{"compound": "ZrAuGa", "space_group": "F-43m", "method": "DFT (PBEsol)", "Poisson's ratio from the Hill-averaged bulk and shear moduli": 0.322, "longitudinal sound speed in the polycrystalline material [km/s]": 4.511, "polycrystalline shear wave velocity [km/s]": 2.311, "Debye temperature from elastic constants [K]": 283.5}
{"compound": "Sr2LaRuO6", "space_group": "P-1", "method": "hybrid DFT (HSE06)", "remark": "not the ground state", "calculated VBM–CBM gap [eV]": 2.3}
{"compound": "Zr4PtAg", "space_group": "P4/mmm", "method": "DFT (r2SCAN)", "lattice parameter along the a axis [Å]": 3.333, "cell parameter along the c axis [Å]": 11.17, "mass density [g/cm3]": 8.936, "mean distance to the closest neighbouring atom [Å]": 2.952, "avg. distance from Ag to its 12 NNs [Å]": 3.123}
{"compound": "Ba2SrSeO6", "space_group": "Fm-3m", "method": "DFT (PBEsol)", "mass density [g/cm3]": 6.142, "mean distance to the closest neighbouring atom [Å]": 2.101, "lattice parameter along the a axis [Å]": 8.344, "avg. NN distance at the Se site (6 neighbors) [Å]": 1.819}
{"compound": "CsNaPdH2", "space_group": "I4mm", "system": "+1.5% biaxial strain in the (001) plane", "method": "DFT (r2SCAN)", "remark": "doubtful", "mean high-frequency relative permittivity": 6.308, "static refractive index n(0) averaged over directions": 2.511}
{"compound": "Cd5HgS4Te2", "space_group": "P3m1", "method": "Stillinger-Weber (force field)", "c44 [GPa]": 26.22, "Poisson's ratio from the Hill-averaged bulk and shear moduli": 0.282, "longitudinal sound speed in the polycrystalline material [km/s]": 3.974, "polycrystalline shear wave velocity [km/s]": 2.191, "Debye temperature from elastic constants [K]": 240.5}
{"compound": "SnGeBi2Se5", "space_group": "R3m", "method": "LC-ωPBE", "calculated VBM–CBM gap [eV]": 3.3}
{"compound": "LiInP", "space_group": "P-3m1", "method": "DFT (PBEsol)", "c13 [GPa]": 26.99, "c33 [GPa]": 100.4, "c44 [GPa]": 30.78, "Poisson's ratio from the Hill-averaged bulk and shear moduli": 0.231, "longitudinal sound speed in the polycrystalline material [km/s]": 4.808, "polycrystalline shear wave velocity [km/s]": 2.843}
{"compound": "Ba2ScNaO4", "space_group": "P4/mmm", "method": "DFT (r2SCAN)", "remark": "without LO-TO splitting", "highest-frequency Γ mode without LO–TO splitting [1/cm]": 529}
{"compound": "Ti3PtCo2", "space_group": "P4/mmm", "method": "DFT (PBEsol)", "mass density [g/cm3]": 9.401, "mean distance to the closest neighbouring atom [Å]": 2.569, "lattice parameter along the a axis [Å]": 2.835, "cell parameter along the c axis [Å]": 10.04, "avg. NN distance at the Pt site (14 neighbors) [Å]": 2.897}
{"compound": "GaAsO3", "space_group": "R3m", "method": "SCAN", "average volume per atom [Å³/atom]": 12}
{"compound": "Cd2HgSe3", "space_group": "Cc", "system": "+1.5% biaxial strain in the (001) plane", "method": "DFT (r2SCAN)", "remark": "without LO-TO splitting", "highest-frequency Γ mode without LO–TO splitting [1/cm]": 182}
{"compound": "Ga2Te3", "space_group": "Cc", "method": "DFT (PBEsol)", "ΔHf [eV/atom]": -0.3, "observed": "Ga2Te3 (F-43m): formation enthalpy -193 kJ/mol (298 K, calorimetry)"}
{"compound": "Sr4BrCl7", "space_group": "Pm", "method": "DFT (r2SCAN)", "ΔHf [eV/atom]": -2.8}
{"compound": "PtNi3Ge2Si2", "space_group": "Amm2", "method": "DFT (r2SCAN)", "average volume per atom [Å³/atom]": 13}
{"compound": "2H-ScCuO2", "space_group": "P6_3/mmc", "system": "-1% uniaxial strain along [1-100]", "method": "DFT (r2SCAN)", "static dielectric constant": 12}